{"compound": "wurtzite gallium nitride", "system": "Be(Ga)–F(i) complex, most favourable atomic arrangement for each defect charge", "method": "DD-r2SCAN", "remark": "not checked against measurements", "relaxation volume in charge state -1 with the Fermi level at the valence band maximum [Å3]": 4.5, "Ω_rel for q = -1 with EF at the conduction-band minimum [Å3]": -1.6, "slope of defect formation energy vs. (001) biaxial tensile strain, charge state -1, Fermi level at VBM [meV/%]": 122, "rate of change of the formation energy with uniaxial-stress tensile strain along [100], q = -1, Fermi energy at the valence band edge, lowest value over orientations [meV/%]": 29, "max ∂E_form/∂ε for [100] uniaxial stress, tension positive, maximum taken over orientations, charge state q = -1, εF = VBM [meV/%]": 47}
{"compound": "Al6Re", "space_group": "Cmcm", "system": "interstitial N next to a vacancy of Al, vacancy on the 8e Al site, in a hole beside the vacant site", "method": "r2SCAN", "remark": "another form may be the real one", "defect relaxation volume (224-site supercell) [Å3]": 8.2, "minimum interatomic distance between the defect atom and Al [Å]": 1.80, "offset of the N atom from the centre of the vacant lattice site [Å]": 2.96}
{"compound": "Ti2AlC", "space_group": "P6_3/mmc, no. 194", "system": "He(i), lowest-energy site, He coordinated by 2 Ti and 3 Al", "method": "r2SCAN", "remark": "rough, from a coarse k-mesh", "relaxation volume [Å3]": 3.1}
{"compound": "face-centered cubic cobalt", "system": "Cd(Co)", "method": "PBEsol", "remark": "the same calculation in RPBE missed its lab check", "relaxation volume [Å3]": 7.7, "strain derivative of the formation energy under tensile biaxial strain in the (111) plane [meV/%]": -167, "dE_f/dε (uniaxial stress ∥ [100], tensile ε > 0) [meV/%]": -31}
{"compound": "body-centered cubic tantalum", "system": "Nb(Ta)–v(Ta) complex, ground-state configuration along the migration path", "method": "r2SCAN", "remark": "a rival form or path lies close; the same calculation in PBEsol missed its lab check", "relaxation volume [Å3]": -8.2}
{"compound": "cubic boron arsenide", "space_group": "F-43m, no. 216", "system": "Ge(i), ground-state configuration along the migration path", "method": "PBEsol", "remark": "not checked against measurements", "relaxation volume of the defect with charge 0 [Å3]": 29.9}
{"compound": "4H-silicon carbide", "system": "Cl(C)–Sc(Si) complex, most favourable atomic arrangement for each defect charge", "method": "r2SCAN", "remark": "not checked against measurements", "relaxation volume of the defect with charge 0 [Å3]": 21.2, "strain derivative of the formation energy in charge state 0 under tensile biaxial strain in the (001) plane [meV/%]": -717, "dE_f/dε for uniaxial stress ∥ [100] (ε > 0 in tension, q = 0, min. over orientations) [meV/%]": -297, "maximum ∂E_form/∂ε over orientations, uniaxial tension along [100] with lateral relaxation, charge state 0 [meV/%]": -267}
{"compound": "HfO2", "space_group": "Pca21", "system": "Sr on Hf's site next to Sr on Hf's site, in its lowest form at each charge", "method": "DD-r2SCAN", "remark": "not checked against measurements", "relaxation volume in charge state -1 with the Fermi level at the valence band maximum [Å3]": 27.5, "Ω_rel for q = -1 with EF at the conduction-band minimum [Å3]": 25.7}
{"compound": "rutile SnO2", "space_group": "P42/mnm", "system": "Al on Sn's site next to Nb on Sn's site, in its lowest form at each charge", "method": "HSEsol", "remark": "not checked against measurements", "relaxation volume in charge state +1 with the Fermi level at the valence band maximum [Å3]": -8.7, "Ω_rel for q = +1 with EF at the conduction-band minimum [Å3]": -0.1}
{"compound": "theta-Al2O3", "space_group": "C2/m", "system": "N on O's site next to N on O's site, in its lowest form at each charge", "method": "r2SCAN", "remark": "the pair may not be bound; not checked against measurements", "relaxation volume in charge state -2 with the Fermi level at the valence band maximum [Å3]": 7.9, "Ω_rel for q = -2 with EF at the conduction-band minimum [Å3]": -6.5, "slope of defect formation energy vs. (001) biaxial tensile strain, charge state -2, Fermi level at VBM [meV/%]": -170, "first derivative of the defect formation energy with respect to tensile strain, [100] uniaxial stress, q = -2, Fermi level pinned at the top of the valence band [meV/%]": -56}
{"compound": "hafnon (hafnium silicate)", "system": "Y(Hf)–v(O) complex, most favourable atomic arrangement for each defect charge", "method": "r2SCAN", "remark": "not checked against measurements", "relaxation volume in charge state -1 with the Fermi level at the valence band maximum [Å3]": 4.8, "Ω_rel for q = -1 with EF at the conduction-band minimum [Å3]": 0.8, "slope of defect formation energy vs. (001) biaxial tensile strain, charge state -1, Fermi level at VBM [meV/%]": -97, "rate of change of the formation energy with uniaxial-stress tensile strain along [100], q = -1, Fermi energy at the valence band edge, lowest value over orientations [meV/%]": -64, "max ∂E_form/∂ε for [100] uniaxial stress, tension positive, maximum taken over orientations, charge state q = -1, εF = VBM [meV/%]": -28}
{"compound": "bixbyite indium oxide", "space_group": "Ia-3, no. 206", "system": "Hf(In)–O(i) complex, most favourable atomic arrangement for each defect charge", "method": "DD-r2SCAN", "remark": "not checked against measurements", "relaxation volume in charge state -1 with the Fermi level at the valence band maximum [Å3]": 6.4, "Ω_rel for q = -1 with EF at the conduction-band minimum [Å3]": 0.7, "biaxial strain coefficient of the defect formation energy ((001) plane, tensile positive), lowest value over all orientations, charge state -1, Fermi energy at the valence-band edge [meV/%]": -80, "upper bound over defect orientations of the formation energy change per unit tensile biaxial strain in the (001) plane, charge -1, Fermi level at VBM [meV/%]": -69, "rate of change of the formation energy with uniaxial-stress tensile strain along [110], q = -1, Fermi energy at the valence band edge, lowest value over orientations [meV/%]": -54, "max ∂E_form/∂ε for [110] uniaxial stress, tension positive, maximum taken over orientations, charge state q = -1, εF = VBM [meV/%]": 4}
{"compound": "alpha-quartz silica", "system": "Al(Si)–F(i) complex, most favourable atomic arrangement for each defect charge", "method": "HSEsol", "remark": "not checked against measurements", "relaxation volume in charge state -1 with the Fermi level at the valence band maximum [Å3]": 39.3, "Ω_rel for q = -1 with EF at the conduction-band minimum [Å3]": 22.6}
{"compound": "α-quartz GeO2", "space_group": "P3121", "system": "N on O's site next to interstitial H, in its lowest form at each charge", "method": "HSE06", "remark": "not checked against measurements", "relaxation volume in charge state +1 with the Fermi level at the valence band maximum [Å3]": 1.2, "Ω_rel for q = +1 with EF at the conduction-band minimum [Å3]": 10.2}
{"compound": "HfZrO4", "space_group": "Pc", "system": "La on Hf's site next to Ti on Hf's site, an ordered alloy, in its lowest form at each charge", "method": "HSE06", "remark": "the pair may not be bound; not checked against measurements", "relaxation volume in charge state -2 with the Fermi level at the valence band maximum [Å3]": 14.3, "Ω_rel for q = -2 with EF at the conduction-band minimum [Å3]": 10.8}
{"compound": "rock-salt tantalum carbide", "space_group": "Fm-3m, no. 225", "system": "S(Ta)", "method": "PBEsol", "remark": "not checked against measurements", "relaxation volume [Å3]": -1.0, "strain derivative of the formation energy under tensile biaxial strain in the (001) plane [meV/%]": 34, "dE_f/dε (uniaxial stress ∥ [100], tensile ε > 0) [meV/%]": 15}
{"compound": "cubic scandium oxide", "space_group": "Ia-3, no. 206", "system": "La(Sc)–v(Sc) complex, ground-state configuration along the migration path", "method": "r2SCAN", "remark": "a rival form or path lies close; not checked against measurements", "relaxation volume in charge state -3 with the Fermi level at the valence band maximum [Å3]": 23.8, "Ω_rel for q = -3 with EF at the conduction-band minimum [Å3]": 19.8}
{"compound": "beta-gallium oxide", "space_group": "C2/m, no. 12", "system": "Ca(Ga)–Si(Ga) complex, most favourable atomic arrangement for each defect charge", "method": "r2SCAN", "remark": "not checked against measurements", "relaxation volume of the defect with charge 0 [Å3]": 7.6, "strain derivative of the formation energy in charge state 0 under tensile biaxial strain in the (001) plane [meV/%]": -164, "strain derivative of the defect formation energy under uniaxial tension along [100], charge state 0 [meV/%]": -47}
{"compound": "rhombohedral lanthanum aluminate", "space_group": "R-3c, no. 167", "system": "Ca(La)–Ca(La) complex, most favourable atomic arrangement for each defect charge", "method": "HSE06", "remark": "rough, as the host's stress is far from linear; not checked against measurements", "relaxation volume of the defect with charge 0 [Å3]": 0.0, "strain derivative of the formation energy in charge state 0 under tensile biaxial strain in the (001) plane [meV/%]": 59, "dE_f/dε for uniaxial stress ∥ [100] (ε > 0 in tension, q = 0, min. over orientations) [meV/%]": -42, "maximum ∂E_form/∂ε over orientations, uniaxial tension along [100] with lateral relaxation, charge state 0 [meV/%]": 77}
{"compound": "zinc-blende gallium arsenide", "system": "Ir(Ga), most favourable atomic arrangement for each defect charge", "method": "HSE06", "remark": "the spin is unsure", "relaxation volume in charge state -1 with the Fermi level at the valence band maximum [Å3]": -1.1, "Ω_rel for q = -1 with EF at the conduction-band minimum [Å3]": -19.9, "slope of defect formation energy vs. (001) biaxial tensile strain, charge state -1, Fermi level at VBM [meV/%]": 6, "first derivative of the defect formation energy with respect to tensile strain, [110] uniaxial stress, q = -1, Fermi level pinned at the top of the valence band [meV/%]": 3}
{"compound": "wurtzite beryllium oxide", "system": "Li(Be)–v(O) complex, most favourable atomic arrangement for each defect charge", "method": "DD-r2SCAN", "remark": "not checked against measurements", "relaxation volume in charge state -1 with the Fermi level at the valence band maximum [Å3]": 2.4, "Ω_rel for q = -1 with EF at the conduction-band minimum [Å3]": -5.7, "slope of defect formation energy vs. (001) biaxial tensile strain, charge state -1, Fermi level at VBM [meV/%]": -132, "rate of change of the formation energy with uniaxial-stress tensile strain along [100], q = -1, Fermi energy at the valence band edge, lowest value over orientations [meV/%]": -54, "max ∂E_form/∂ε for [100] uniaxial stress, tension positive, maximum taken over orientations, charge state q = -1, εF = VBM [meV/%]": -41}
{"compound": "wurtzite aluminum nitride", "space_group": "P6_3mc, no. 186", "system": "C(N)–Sc(Al) complex, most favourable atomic arrangement for each defect charge", "method": "DD-r2SCAN", "remark": "the pair may not be bound; not checked against measurements", "relaxation volume in charge state -1 with the Fermi level at the valence band maximum [Å3]": 11.0, "Ω_rel for q = -1 with EF at the conduction-band minimum [Å3]": 4.0, "slope of defect formation energy vs. (001) biaxial tensile strain, charge state -1, Fermi level at VBM [meV/%]": -432, "first derivative of the defect formation energy with respect to tensile strain, [100] uniaxial stress, q = -1, Fermi level pinned at the top of the valence band [meV/%]": -154}
{"compound": "MgO", "space_group": "Fm-3m", "system": "B on Mg's site next to Ga on Mg's site, in its lowest form at each charge", "method": "r2SCAN", "remark": "not checked against measurements", "relaxation volume in charge state +2 with the Fermi level at the valence band maximum [Å3]": 2.9, "Ω_rel for q = +2 with EF at the conduction-band minimum [Å3]": 22.5, "biaxial strain coefficient of the defect formation energy ((001) plane, tensile positive), lowest value over all orientations, charge state +2, Fermi energy at the valence-band edge [meV/%]": -48, "upper bound over defect orientations of the formation energy change per unit tensile biaxial strain in the (001) plane, charge +2, Fermi level at VBM [meV/%]": -30, "rate of change of the formation energy with uniaxial-stress tensile strain along [110], q = +2, Fermi energy at the valence band edge, lowest value over orientations [meV/%]": -44, "max ∂E_form/∂ε for [110] uniaxial stress, tension positive, maximum taken over orientations, charge state q = +2, εF = VBM [meV/%]": 15}
{"compound": "zinc-blende InP", "space_group": "F-43m", "system": "W on In's site, in its lowest form at each charge", "method": "r2SCAN", "relaxation volume of the defect with charge 0 [Å3]": -9.9, "strain derivative of the formation energy in charge state 0 under tensile biaxial strain in the (001) plane [meV/%]": 38, "strain derivative of the defect formation energy under uniaxial tension along [110], charge state 0 [meV/%]": 19}
{"compound": "VN", "space_group": "P-6m2", "system": "Cl trapped at a vacancy of V, Cl next to 6 N and 3 V", "method": "r2SCAN", "remark": "rough, from a coarse k-mesh", "relaxation volume [Å3]": 7.2}
{"compound": "cubic yttrium oxide", "space_group": "Ia-3, no. 206", "system": "N(O)–Si(Y) complex, most favourable atomic arrangement for each defect charge", "method": "HSE06", "remark": "not checked against measurements", "relaxation volume of the defect with charge 0 [Å3]": -12.4, "lower bound over defect orientations of the formation energy change per unit tensile biaxial strain in the (001) plane, defect charge 0 [meV/%]": 79, "biaxial strain coefficient of the defect formation energy ((001) plane, tensile positive), highest value over all orientations, charge state 0 [meV/%]": 140, "dE_f/dε for uniaxial stress ∥ [110] (ε > 0 in tension, q = 0, min. over orientations) [meV/%]": 11, "maximum ∂E_form/∂ε over orientations, uniaxial tension along [110] with lateral relaxation, charge state 0 [meV/%]": 63}
{"compound": "wurtzite zinc oxide", "space_group": "P6_3mc, no. 186", "system": "Ag(Zn)–Na(Zn) complex, most favourable atomic arrangement for each defect charge", "method": "DD-r2SCAN", "remark": "not checked against measurements", "relaxation volume of the defect with charge 0 [Å3]": 11.7, "strain derivative of the formation energy in charge state 0 under tensile biaxial strain in the (001) plane [meV/%]": -151, "dE_f/dε for uniaxial stress ∥ [100] (ε > 0 in tension, q = 0, min. over orientations) [meV/%]": -52, "maximum ∂E_form/∂ε over orientations, uniaxial tension along [100] with lateral relaxation, charge state 0 [meV/%]": -20}
{"compound": "Al3Ni", "space_group": "Pnma, no. 62", "system": "O(i)–v(Al) complex, 8d-site Al vacancy", "method": "r2SCAN", "remark": "only metastable, as the same atoms are lower as a pair; another form has nearly the same energy", "defect relaxation volume (192-site supercell) [Å3]": 1.8, "minimum interatomic distance between the defect atom and Al [Å]": 1.80, "offset of the O atom from the centre of the vacant lattice site [Å]": 1.57, "Bader charge on the O point-defect atom [e]": -1.77}
{"compound": "Ru (ruthenium)", "space_group": "P6_3/mmc, no. 194", "system": "interstitial S (S(i)) diffusion, highest-energy TS for 3D migration, S neighbors: 3 Ru", "method": "r2SCAN", "remark": "rough, from a coarse k-mesh", "relaxation volume [Å3]": 18.9}
{"compound": "Al8Mo3", "space_group": "C2/m, no. 12", "system": "C(i)–v(Al) complex, vacant Al 4i site, closest neighbor Al (2.65 Å), cell angle β = 101°", "method": "r2SCAN", "defect relaxation volume (220-site supercell) [Å3]": 3.1, "minimum interatomic distance between the defect atom and Al [Å]": 1.92, "offset of the C atom from the centre of the vacant lattice site [Å]": 2.10}
{"compound": "beta-silicon nitride", "space_group": "P6_3/m, no. 176", "system": "Al(Si)–O(N) complex, most favourable atomic arrangement for each defect charge", "method": "DD-r2SCAN", "remark": "not checked against measurements", "relaxation volume of the defect with charge 0 [Å3]": 2.5, "strain derivative of the formation energy in charge state 0 under tensile biaxial strain in the (001) plane [meV/%]": -39, "dE_f/dε for uniaxial stress ∥ [100] (ε > 0 in tension, q = 0, min. over orientations) [meV/%]": -29, "maximum ∂E_form/∂ε over orientations, uniaxial tension along [100] with lateral relaxation, charge state 0 [meV/%]": 7}
{"compound": "monoclinic zirconia", "system": "La(Zr)–N(O) complex, most favourable atomic arrangement for each defect charge", "method": "DD-r2SCAN", "remark": "not checked against measurements", "relaxation volume of the defect with charge 0 [Å3]": 13.4, "strain derivative of the formation energy in charge state 0 under tensile biaxial strain in the (001) plane [meV/%]": -239, "strain derivative of the defect formation energy under uniaxial tension along [100], charge state 0 [meV/%]": -28}